Computed values

## Cu2CdSiTe2Se2 (Fmm2), Li on Cd's site
r2SCAN+rVV10 with HSE06 band edges results
transition level ε(−1/0) measured from the VBM: 0.04 eV
transition level ε(−1/0) measured down from the CBM: 1.14 eV